{"formula": "α-cristobalite SiO2(101) with single silanols (one OH per surface Si) at 4.9 per nm²", "case": "reaction O-HfCl3* + H2 → O-HfHCl2* + HCl (co-reactant's ligand exchange; following O-H* + HfCl4 → O-HfCl3* + HCl; the grafted Hf is bonded to one O and one OH of the surface), 1.63 nm² surface cell", "xc": "HSE06-D3(BJ)//r2SCAN+rVV10", "remark": "not checked against measurements", "adsorption energy before reaction (negative if bound) [eV]": -0.10, "reaction energy (from the separated reactants to the separated products) [eV]": 1.86, "reaction energy (from the separated reactants to the adsorbed products, before desorption) [eV]": 1.45, "desorption energy of the gaseous product [eV]": 0.41}
{"formula": "M-phase (P21/c) ZrO2 (100) film with 6 layers of metal ions and vacuum on both sides", "case": "surface oxygen replaced by fluorine (2 F per O), 1 O exchanged per side per 28 Å²", "xc": "HSE06 on r2SCAN+rVV10 geometries", "remark": "not checked against measurements; the k-mesh can miss a band edge", "electron affinity (from the bulk band edge, mean of both faces) [eV]": 4.55}
{"formula": "vacant O site with 2 of the surrounding O atoms replaced by 2 N near the SiO2/InGaZnO4 interface (both amorphous, model 2)", "case": "0.5 Å from interface 2 on the amorphous InGaZnO4 side", "xc": "DFT-HSE06", "remark": "one site in one model; a metastable level; the glass itself may hold the carrier; the defect moves or rebonds away from this site; includes a wider rearrangement of the stack; an unsure charge correction; this method missed its lab check", "transition level above valence band of amorphous InGaZnO4 (+4/+3) [eV]": 2.38}
{"formula": "gaseous MgH(NMe2)", "case": "name: (dimethylamido)hydridomagnesium", "xc": "ωB97M-V//ωB97X-D3(BJ)", "Mg 3s share of the extra electron's orbital in the relaxed anion [%]": 41, "H 1s share of the extra electron's orbital in the relaxed anion [%]": 14, "share of the extra electron's orbital in the relaxed anion that lies outside the free atoms' occupied shells [%]": 41, "root-mean-square radius of the extra electron's orbital in the relaxed anion [Å]": 2.7}